{"formula": "gas-phase reaction CH3NH2 → CH2NH + H2", "xc": "PBE0-D3(BJ)", "magnitude of the transition state's imaginary frequency [cm-1]": 2140, "C-H distance in the transition state (breaking bond) [Å]": 1.494, "N-H distance in the transition state (breaking bond) [Å]": 1.488, "H-H distance in the transition state (forming bond) [Å]": 1.044}
{"formula": "Mo(CH3NCH2)(N(CH3)2) on the (111) surface of molybdenum", "xc": "RPBE//rev-vdW-DF2", "remark": "the same calculation in rev-vdW-DF2 missed its lab check", "formation energy (against Mo(s), CH4(g), NH3(g) and H2(g)) [eV]": 3.56}
{"formula": "PdSi", "sg": "Pnma, #62", "case": "off-stoichiometric, +0.2 at.% Si", "xc": "r2SCAN + dilute-defect thermodynamics", "remark": "this method missed its lab check on diffusion in compounds", "effective activation energy at 300 °C of diffusion by the Si vacancy, formation plus migration (along c) [eV]": 2.65, "effective activation energy at 300 °C of diffusion by the Pd interstitial, formation plus migration (along c) [eV]": 4.36, "effective activation energy at 300 °C of diffusion by the Si interstitial, formation plus migration (along c) [eV]": 2.58}
{"formula": "CF3 on unpassivated RuAl(110)", "case": "molecularly adsorbed at 1.00 per nm²", "xc": "r2SCAN+rVV10", "remark": "at best metastable, as a reacted form is lower in r2SCAN+rVV10", "shortest bond from adsorbate F to surface Ru [Å]": 2.37, "shortest bond from adsorbate C to surface Ru [Å]": 2.08, "largest change in C-F bond length on adsorption [Å]": 0.129}
{"formula": "gaseous SiF(OH)2", "case": "name: fluorodihydroxosilicon", "xc": "CCSD(T)//ωB97X-D3(BJ)", "remark": "not checked against measurements", "vertical ionization energy [eV]": 8.95, "adiabatic ionization energy [eV]": 7.41, "vertical electron affinity [eV]": 0.97, "adiabatic electron affinity [eV]": 1.66, "anion vertical detachment energy [eV]": 2.65}
{"formula": "Pt", "sg": "Fm-3m", "case": "Mo on Pt's site at the intrinsic stacking fault on (111)", "xc": "r2SCAN", "remark": "this method missed its lab check", "change in the fault energy per 1% of sites (estimated for a dilute random solution) [mJ/m²]": -6.1}
{"formula": "2H-AlN", "case": "complex of the H interstitial and an Al vacancy (H_i–V_Al), charge 0, spin 1, about Cs symmetry, nucleus: Al with 4 N at 1.87 to 1.89 Å, 1.87 Å from the atom with the most spin, mean of 2 alike, the higher in isotropic coupling's size of 2 such", "xc": "r2SCAN on HSE06 geometries", "remark": "the isotropic part lacks core polarization", "isotropic ²⁷Al hyperfine coupling a [MHz]": -13.7, "axial ²⁷Al hyperfine coupling b (A∥ = a + 2b) [MHz]": 0.51}
{"formula": "amorphous indium gallium zinc oxide with an atomic ratio of In:Ga:Zn = 10:1:1", "case": "O atom (bonded to 3 In and 1 Zn; 2.91 Å from the defect) at interstitial H (charge +1; as a hydroxyl; nearest metals In at 2.6 Å, In at 2.6 Å, Ga at 2.7 Å, In at 3.1 Å and Zn at 3.2 Å)", "xc": "r2SCAN", "remark": "such values missed their lab check; a learned potential made the glass; the sign means little, as η is near 1", "quadrupole coupling C_Q of ¹⁷O [MHz]": 1.58, "field-gradient asymmetry η": 0.94}
{"formula": "mixed H/F-terminated Si(100)-(2×1), made from the one-H-per-dimer-atom surface by replacing 0.8 H per nm² with F", "case": "periodic surface cell, 1.18 nm² in area", "xc": "r2SCAN+rVV10", "mean Bader charge (added F bonded to 1 Si) [e]": -0.88, "mean F-Si bond length (added F bonded to 1 Si) [Å]": 1.613}
{"formula": "amorphous In-Zn-O with In:Zn = 1:3", "case": "O atom (bonded to 4 Zn; 3.58 Å from the defect) at interstitial H (charge +1; as a hydroxyl; nearest metals Zn at 2.5 Å, Zn at 2.5 Å, Zn at 2.5 Å, Zn at 2.6 Å and Zn at 2.7 Å)", "xc": "r2SCAN", "remark": "not checked against measurements; a learned potential made the glass; without the cell's charged background, about 0.2 eV higher per unit of positive charge; with the core hole its sign may differ", "initial-state O 1s binding-energy shift (relative to its element's mean in the defect-free film) [eV]": 0.13, "initial-state O 1s binding-energy shift (relative to the same atom without the defect) [eV]": 0.06}
{"formula": "ZrSi2", "sg": "Cmcm, #63", "case": "(001) face, axes: 3.7 × 14.8 × 3.7 Å", "lab value": "ZrSi2 (Cmcm): work function = 3.9 eV", "xc": "RPBE//rev-vdW-DF2", "remark": "not checked against measurements", "work function [eV]": 4.19}
{"formula": "D022 VNi3", "case": "single-crystalline, (111) top surface, I ∥ [1-10], specularity parameter p = 0 at all surfaces", "xc": "r2SCAN + a Boltzmann size-effect model", "remark": "not checked against measurements; its bulk resistivity comes from a calculation that missed its lab check", "thin-film resistivity at 295 K (5 nm thick) [μΩ cm]": 28.7, "thin-film resistivity at 295 K (10 nm thick) [μΩ cm]": 21.3, "thin-film resistivity at 295 K (20 nm thick) [μΩ cm]": 17.4}
{"formula": "the second transition state in the aqueous cleavage of the Si-H bond of Si(GeH3)2(SiH3)-H (a cluster model of SiGe) by water", "case": "3 further explicit waters, in pure water, associative path; at this point: Si-H breaks and 2 H transfers", "xc": "ωB97M-V/SMD//B3LYP-D4", "Si-H Wiberg bond order (bond to the leaving group)": 0.41, "intrinsic atomic orbital charge on the central Si [e]": 0.56, "intrinsic atomic orbital charge on the leaving H [e]": -0.30}
{"formula": "anatase TiO2 with 1 Ca for Ti and 2 Ta for Ti in 16 formula units", "case": "lowest arrangement found, stress-free, space group P1, the ideal anatase cell's axes a ≤ b, single domain at 0 K and fixed strain", "xc": "r2SCAN+rVV10 with PBEsol's Born charges and ε∞", "remark": "this method missed its lab check; seems to include a switch that may be irreversible; the cell is polar, so this may be a frozen ferroelectric's response", "permittivity between fields of ±1 MV/cm (along b)": 82.3, "polarization induced by 1 MV/cm (along b, in the stiffer sense) [μC/cm²]": 4.96, "energy density stored at 1 MV/cm (along b, in the stiffer sense) [J/cm³]": 2.45, "polarization induced by 1 MV/cm (along b, in the softer sense) [μC/cm²]": 9.43, "energy density stored at 1 MV/cm (along b, in the softer sense) [J/cm³]": 2.93}
{"formula": "LiPt7", "sg": "Fm-3m, #225", "xc": "r2SCAN + SOC", "remark": "not checked against measurements", "product ρλ of resistivity and mean free path (constant mean free path) [×10⁻¹⁶ Ω m²]": 6.28}
{"formula": "non-polar orthorhombic (Pbcn) HfO2 with V on 6.25% of the cation sites and N on 3.12% of the anion sites", "case": "stress-free, one quasi-random Hf30V2O62N2 cell", "xc": "r2SCAN", "remark": "not checked against measurements", "energy relative to the polar Pca21 phase [meV per formula unit]": -1.3}
{"formula": "solid C3H12BN (SMILES [BH3-][N+](C)(C)C)", "case": "molecular crystal, space group R3m, 1 formula unit per primitive cell", "xc": "PBE0-D4//rev-vdW-DF2", "remark": "the same calculation in rev-vdW-DF2 missed its lab check on differences between like compounds; melting and decomposition are ignored", "log10 of the vapor pressure in Pa (0 °C)": 2.1, "log10 of the vapor pressure in Pa (25 °C)": 3.1, "log10 of the vapor pressure in Pa (50 °C)": 3.9, "log10 of the vapor pressure in Pa (100 °C)": 5.2, "sublimation temperature at a vapor pressure of 1 Torr [K]": 273}
{"formula": "gas-phase reaction SiH3OH → SiH2O + H2", "xc": "CCSD(T)//PBE0-D3(BJ)", "remark": "the same calculation in ωB97M-V missed its lab check on main-group barriers", "activation enthalpy at 298 K (one step) [kJ/mol]": 274.8}
{"formula": "the aqueous cleavage of the Si-O bond of SiF2-O in the ring SiF2O(SiH2O)2 (a cluster model of strained SiO2) by H3PO4", "case": "3 further explicit waters, etchant at 1 mol/L, an alternative to the lowest path found, associative path", "xc": "ωB97M-V/C-PCM//B3LYP-D4", "remark": "this method missed its lab check", "Gibbs energy barrier at 25 °C (largest rise from the reactants or any minimum reached first) [kJ/mol]": 55.0}
{"formula": "the gas-phase dissociative ionization e⁻ + C2H5Br → C2H5⁺ + Br + 2 e⁻", "case": "parent molecule: bromoethane", "xc": "ωB97M-V//ωB97X-D3(BJ)", "thermochemical threshold energy at 0 K [eV]": 10.90}
{"formula": "the aqueous cleavage of the Si-N bond of Si(OH)3-NHCH3 (a cluster model of SiCN) by water", "case": "3 further explicit waters, in pure water, associative path", "xc": "DLPNO-CCSD(T)/CBS//B3LYP-D4 plus ωB97M-V/SMD solvation", "remark": "this method missed its lab check", "Gibbs energy of the reactant complex relative to the separated reactants (25 °C) [kJ/mol]": 10.8, "Gibbs energy of the first intermediate relative to the separated reactants (adduct, 25 °C) [kJ/mol]": 58.4, "Gibbs energy of the second intermediate relative to the separated reactants (adduct, 25 °C) [kJ/mol]": -13.3, "Gibbs energy of the third transition state relative to the separated reactants (Si-N breaks, 25 °C) [kJ/mol]": 0.6, "Gibbs energy of the product complex relative to the separated reactants (25 °C) [kJ/mol]": -33.4}
{"formula": "Ru4Al3B2", "sg": "P4/mmm, #123", "case": "cell and coordinates from the r²SCAN meta-GGA", "xc": "LAK", "mean Fermi velocity [×10⁵ m/s]": 5.10}
{"formula": "gas-phase dissociation TaCl3(OtBu) → TaCl3 + OtBu", "xc": "B2GP-PLYP-D3(BJ)//ωB97X-D3(BJ)", "remark": "not checked against measurements; a ground state's spin is unsure", "bond dissociation energy at 0 K [eV]": 4.89}
{"formula": "amorphous In-Zn oxide (In:Zn = 1:1)", "case": "In atom (bonded to 6 O; 3.81 Å from the defect) at an O vacancy holding one H (charge +1; as H on metal; the missing O was bonded to 3 In and 1 Zn; nearest metals In at 2.0 Å, In at 2.3 Å, In at 2.5 Å, Zn at 2.6 Å and Zn at 2.6 Å)", "xc": "LAK on r2SCAN geometries", "remark": "such values missed their lab check, which had only other elements; a learned potential made the glass", "quadrupole coupling C_Q of ¹¹⁵In [MHz]": -94}
{"formula": "the reaction CH2NHCHC* → CHNHCHC* + H* on Ni(111)", "xc": "rev-vdW-DF2", "C-H distance in the transition state (breaking bond) [Å]": 1.57, "magnitude of the transition state's imaginary frequency (rigid slab) [cm-1]": 903, "net Bader charge on the adsorbate in the transition state [e]": -0.54, "zero-point correction to the forward barrier [eV]": -0.16}
{"formula": "monoclinic (P21/c) Hf0.5Zr0.5O2 with Y on 12.5% of the cation sites and W on 6.25% of the cation sites", "case": "stress-free, one quasi-random Hf13Zr13Y4W2O64 cell", "xc": "r2SCAN+rVV10", "remark": "not checked against measurements", "mean optical permittivity": 4.79}
{"formula": "unsupported (110) nanosheet comprising 2 cationic layers of orthorhombic Pbcn-HfO2", "case": "bare slab, Miller indices for a 4.9 × 5.7 × 5.2 Å cell", "xc": "r2SCAN+rVV10", "remark": "not checked against measurements; the k-mesh can miss a band edge", "ionisation energy (mean of both faces) [eV]": 7.06, "electron affinity (mean of both faces) [eV]": 1.93, "calculated band gap (counting any surface states) [eV]": 5.13}
{"formula": "amorphous Si3N4 with 4.3 NH2 and 4.3 NH per nm²", "case": "reaction N-H* + Ta(NtBu)(NMe2)3 → N-Ta(NHtBu)(NMe2)3* (Ta(NtBu)(NMe2)3 = (tert-butylimido)tris(dimethylamido)tantalum), 1.16 nm² cell, gas at 10 Pa", "xc": "transition-state theory on ωB97M-V//r2SCAN+rVV10", "remark": "r2SCAN+rVV10 missed its lab check on sticking probabilities; crowded by its periodic images; its edge-sharing tetrahedra may be unusually reactive; one patch of a glass that a learned potential made; the slab has a lower form; with estimated vibrations", "log10 of the rate constant of the reaction from the adsorbed state in s⁻¹ (250 °C)": 4.2}
{"formula": "gas-phase dissociative electron attachment e⁻ + AlH2(nPr) → AlH(nPr) + H⁻", "xc": "CCSD(T)//ωB97X-D3(BJ)", "remark": "not checked against measurements", "thermochemical threshold energy at 0 K [eV]": 2.88}
{"formula": "gaseous SF5Br", "case": "name: bromopentafluorosulfur", "xc": "r2SCAN-D4//ωB97X-D3(BJ)", "remark": "not checked against measurements", "vertical ionization energy [eV]": 11.45, "vertical electron affinity [eV]": 1.36, "adiabatic electron affinity [eV]": 3.14, "anion vertical detachment energy [eV]": 4.21}
{"formula": "tetragonal ZrO2 in P42/nmc with Sn at 6.25% of the cation sites and uncompensated O vacancies at 1.56% of the O sites", "case": "no applied stress, one SQS realization with cell contents Zr30Sn2O63", "xc": "r2SCAN", "remark": "the same calculation in r2SCAN+rVV10 missed its lab check", "energy relative to the polar Pca21 phase [meV per formula unit]": 16.4}
{"formula": "clean (001) surface of C54-TiSi2", "case": "reaction BuSH → SBu* + H* (by S-H scission; BuSH = butanethiol), 1.57 nm² of surface per supercell", "xc": "rev-vdW-DF2//r2SCAN+rVV10", "remark": "not checked against measurements; the slab has a lower form", "reaction energy (from the separated reactants to the adsorbed products) [eV]": -2.13}